Computed values

Calculations on Ti2FeIr2PdGa2 (space group P-4m2) with MACE-MPA-0 (machine-learned potential) yield a volume per atom of 14.2 Å3/atom.
Calculations on Co4PdNi (space group P3m1) with PET-OMat-S (machine-learned potential) yield a volume per atom of 11.7 Å3/atom.
Calculations on MoWO4F4 (space group C2/m) with r2SCAN+rVV10 yield a volume per atom of 12.4 Å3/atom.
Calculations on CuTa2O6 (space group P-1) with HSE06 hybrid DFT (remark: not the ground state) yield a volume per atom of 12.6 Å3/atom.